r2SCAN meta-GGA run on ordered Sn0.125Ge0.875 (P-4m2), neutral Sn_Ge (site 1 of 4), in the tin-rich limit, using a cell of 32 atoms finished: formation energy = 0.21 eV
r2SCAN meta-GGA run on Au8Ge (I4/mmm), neutral Ge_Au (next to 10 Au and 2 Ge), in the germanium-rich limit, using a cell of 27 atoms finished: formation energy = 0.58 eV
GGA-PBEsol run on AuCu2Sn3 (P-3m1), neutral Au_i, 36-atom cell, chemical potentials of the pure elements finished: formation energy = 0.44 eV
GGA-PBEsol run on MgLaNi4 (F-43m), neutral Mg-on-Ni antisite, 24-atom cell, from the pure elements finished: formation energy = 0.64 eV
r2SCAN meta-GGA run on LiSr2RuO6 (Fm-3m), neutral V_Li, 40-atom cell, chemical potentials of the pure elements finished: formation energy = 5.01 eV
r2SCAN meta-GGA run on HfIr6Ga5 (Immm), neutral H interstitial, 24-atom cell, from the pure elements finished: formation energy = 0.86 eV
PET-OMat-S (machine-learned potential) run on CdZn4SeTe4 (Cm), neutral V_Zn (site 1 of 4), 30-atom cell, chemical potentials of the pure elements finished: formation energy = 2.24 eV
rev-vdW-DF2 run on MgLaPd2Zn (I-4m2), neutral Mg_Zn, 25-atom cell, chemical potentials of the pure elements (remark: doubtful: it includes the strain energy of another functional's geometry) finished: formation energy = 0.18 eV